LAK on r²SCAN geometries predicts that a Ga atom (bonded to 4 O; 2.14 Å from the defect) at an O vacancy (charge 0; the missing O was bonded to 1 In, 1 Ga and 1 Zn; nearest metals In at 1.7 Å, Zn at 2.0 Å, Ga at 2.1 Å, Zn at 2.8 Å and Ga at 3.1 Å) in amorphous InGaZnO4 (cooled at 3 K/ps) (remark: such values missed their lab check; a learned potential made the glass; it may ionize in a larger cell) has a quadrupole coupling C_Q of ⁷¹Ga of -16.4 MHz.